Formula  Space group  Case  Method  Remark  Result
orthorhombic MnRhAsO  Pmmn  FM configuration  DFT-PBEsol  -  lattice constant a 3.915 Å; lattice constant b 3.915 Å; lattice constant c 8.869 Å; density 6.077 g/cm³; mean distance to the nearest neighbour 2.205 Å
orthorhombic Ti2CrSi6  C222  lattice fixed to that of V2CrSi6  DFT-r2SCAN  -  density of states within about 0.2 eV of the Fermi level 0.313 states/eV per atom
CaSn2Te3  P-3m1  -2% biaxial strain in the (0001) plane  DFT-HSE06  -  mean electron mass 0.17 electron masses
hexagonal Ti3Co3GeSi2  P-6  [0001] axis strained uniaxially by +3%  DFT-PBEsol  -  density of states within about 0.2 eV of the Fermi level 0.684 states/eV per atom; energy relative to the unstrained cell 6.758 meV/atom; uniaxial stress, positive in tension 6.090 GPa
orthorhombic LiAgAl2Sn2Se8  Imm2  [001] axis strained uniaxially by +1%  PBEsol+D3(BJ)  -  calculated smallest direct gap 0.207 eV
rhombohedral Al4As3Sb  R3m  [0001] axis strained uniaxially by +2%  N12  -  volume 24 Å³ per atom
trigonal Mo2TiSe6  P-31m  lattice fixed to that of Zr2TiSe6  PBEsol+DMFT  -  calculated band gap 0.0 eV
Ag7Cd  Fmmm  -  DFT-PBEsol  -  bulk modulus 114 GPa
monoclinic CBr4  C2/c  at 4 GPa  PET-OMAD-S+D3(BJ) (machine-learned potential)  -  lowest optical phonon at the zone centre (negative if imaginary) 16.88 cm⁻¹
Ti2PSn  P63/mmc  -  DFT (LDA)  -  elastic constant C33 188.6 GPa; elastic constant C44 109.5 GPa; Poisson's ratio (Hill average) 0.302; longitudinal speed of sound in a polycrystal 5.769 km/s; transverse speed of sound in a polycrystal 3.071 km/s; elastic Debye temperature 397.0 K
orthorhombic In6N3P2As  Pmm2  -  DFT-PBEsol  -  volume 17 Å³ per atom
tetragonal Ba4BiTe2I  I4/mmm  -  GW (G₀W₀@r2SCAN)  -  calculated band gap 1.4 eV
GaIn3N2Sb2  Pm  +2.4% uniaxial strain along [001]  DFT-PBEsol  -  uniaxial stress, positive in tension 1.541 GPa
rhombohedral SnAt2  R-3m  -  DFT (LDA)  -  mean electron mass 0.16 electron masses
monoclinic ScBi2AlGaN5  Cm  -  PET-OMat-S (machine-learned potential)  -  energy of formation -0.3 eV per atom
CrVO4-type PVO4  Cmcm  spin spiral, turn angle 90°  DFT-HSE06  -  net moment 0.0 μB per atom
HfTe3  Cmcm  -  DFT-r2SCAN  -  density of states within about 0.2 eV of the Fermi level 0.251 states/eV per atom
SrLi2Y3S6  C2/m  -  DFT-HSE06  without LO-TO splitting  top optical phonon 308 cm⁻¹
orthorhombic Lu2ZnGe2  Immm  -  DFT-PBEsol  -  volume 19 Å³ per atom
tetragonal CaFeIrGe2  I-4m2  (100)-plane biaxial strain: +0.75%  DFT-PBEsol  -  calculated band gap 0.0 eV
rhombohedral NiNbO3  R-3c  -  DFT (LDA)  doubtful: it includes the strain energy of another functional's geometry  energy of formation -2.1 eV per atom
orthorhombic Ag3Pd3InSb  Imm2  (010)-plane biaxial strain: +1.2%  DFT-PBEsol  -  volume 17 Å³ per atom
tetragonal Ti3Ag2  I4/mmm  -  DFT-HSE06  -  lowest optical phonon at the zone centre (negative if imaginary) 117.9 cm⁻¹
Li2ZnTi3O8  P213  -0.8% biaxial strain in the (001) plane  DFT-r2SCAN  without LO-TO splitting  top optical phonon 735 cm⁻¹
tetragonal Mn5Ga2Ge  I-4m2  -  DFT-r2SCAN  not the ground state  volume 14 Å³ per atom
SrAlB2O6  R-3  at 6 GPa  DFT-r2SCAN  -  lattice constant a 4.847 Å; lattice constant c 15.14 Å; density 3.756 g/cm³; mean distance to the nearest neighbour 1.529 Å; shortest distance from Sr to its first shell of neighbours 2.579 Å; longest distance from Sr to its first shell of neighbours 2.579 Å
monoclinic Mg4CdZnS6  P2/m  -  DFT-PBEsol  -  lowest optical phonon at the zone centre (negative if imaginary) 69.07 cm⁻¹; mean electronic relative permittivity 6.607; long-wavelength refractive index (mean over directions) 2.571
tetragonal HgTa2O6  P4_2/mnm  -  DFT-HSE06  doubtful  hole mass (harmonic mean over directions) 1.393 m_e
cubic Mo4Cu3O12  Im-3  -  DFT-r2SCAN  -  density of states within about 0.4 eV of the Fermi level 0.312 states/eV per atom
Al4SnSiTe2  I-4  +2% biaxial strain in the (001) plane  DFT-r2SCAN  -  energy relative to the unstrained cell 5.598 meV/atom; mean in-plane stress, positive in tension 1.554 GPa
LiGaCl4  I-4  -  DFT-PBEsol  -  density 2.233 g/cm³; mean distance to the nearest neighbour 2.239 Å; lattice constant a 5.719 Å; lattice constant c 9.932 Å; mean distance from the Li site to its 4 nearest neighbours 2.385 Å
tetragonal Ni5AlAs  P4/mmm  -  v2-sregTM  -  calculated band gap 0.0 eV